Computed values

The (100) surface of R-Nb2O5 (space group C2/m) (19.3 Å film) was studied in DFT-PBEsol, where its avg. NN distance r_NN equals 1.844 angstrom, its geometric slab thickness excluding atomic radii equals 17.34 angstrom and its minimum distance between any two atoms equals 1.759 angstrom.

The (010) surface of CuAl3 (space group C2/m) (7.0 Å film) was studied in PET-OMat-S (machine-learned potential), where its surface energy σ equals 0.99 J/m².

Pd7PtGe4Si4 (space group Pm) was studied in DFT-r2SCAN, where its mean density of states in a window of roughly ±0.4 eV centred on E_F equals 0.256 states/eV per atom.

A (11-20)-oriented surface of CoPtNi (space group P3m1) (t_film = 5.2 Å) was studied in DFT-PBEsol, where its mean density of states in a window of roughly ±0.2 eV centred on E_F equals 1.273 states/eV per atom, its spin polarization around the Fermi energy equals -69.58 % and its highest spin moment of any atom equals 1.993 μB.

RbCd4As3 (space group C2/m) was studied in r2SCAN+D3(BJ), where its calculated VBM–CBM gap equals 0.00 eV.

Within DFT-PBE, a (110)-oriented surface of PtSn4-type IrSn4 (t_film = 11.3 Å) is found to have a surface energy σ of 0.72 J/m².

Within DFT (LDA), a film with its surfaces parallel to the (110) planes of NiZn (thickness ≈ 12 Å, Li substituted for the outermost Zn) is found to have a calculated VBM–CBM gap of 0.00 eV.

Bi2ScSbS3Te3 (space group Cm) was studied in PET-OMat-S+D3(BJ) (machine-learned potential), where its atomic volume equals 28.1 Å³/atom.